Simulation summary

crystal & system & theory & remark & result \\
\hline
Σ89 (850)[001] symmetric tilt grain boundary in fcc Ir & - & DFT (PBEsol) & the same calculation in r2SCAN missed its lab check & E$_{GB}$ 2.156 J m-2 \\
H$_{3}$PO$_{4}$-assisted aqueous reaction Si(OSiH$_{3}$)$_{2}$(OH)-NHSiH$_{3}$ + H2O (Si–N cleavage, Si oxynitride cluster model) & 3 added explicit waters, c(etchant) = 1 mol/L, along the associative path & ωB97M-V/C-PCM//B3LYP-D4 & this method missed its lab check; ωB97M-V's Si-N barriers are far below those from measured etch rates & largest free energy barrier at 25 °C measured from the reactants or any preceding minimum 63.2 kJ/mol; log10(k$_{Eyring}$/s⁻¹) per bond at 25 °C with 1 mol/L etchant 1.7 \\
α-cristobalite SiO$_{2}$(101) with 4.9 Q3 silanols (single Si-OH) per nm² & reaction Hf-O-H* + Zr(NMe2)4 → Hf-O-Zr(NMe2)3* + HNMe2 (next cycle's ligand exchange; following O-H* + HfCl4 → O-HfCl3* + HCl and then O-HfCl3* + H2O → O-HfCl2(OH)* + HCl and then O-HfCl2(OH)* + H2O → O-HfCl(OH)2* + HCl and then O-HfCl(OH)2* + H2O → O-Hf(OH)3* + HCl; the grafted Hf is bonded to one O and one OH of the surface), slab model with a 1.63 nm² lateral cell & transition-state theory on r²SCAN+rVV10 & this method missed its lab check on barriers; the products lie above the transition state & log₁₀ of the first-order rate constant for reaction from the adsorbed state, in s⁻¹, at 100 °C 10.9; log₁₀ of the first-order rate constant for reaction from the adsorbed state, in s⁻¹, at 200 °C 11.3; log₁₀ of the first-order rate constant for reaction from the adsorbed state, in s⁻¹, at 300 °C 11.5; log₁₀ of the first-order rate constant for reaction from the adsorbed state, in s⁻¹, at 400 °C 11.7 \\
gas-phase dissociative ionization e⁻ + SiBr(NMe2)2 → SiBr(NMe2) + NMe2⁺ + 2 e⁻ & - & ωB97M-V//ωB97X-D3(BJ) & not checked against measurements; a ground state's spin is unsure; the ion is taken intact, though it has a lower isomer & reaction threshold energy from thermochemistry at 0 K 10.64 eV \\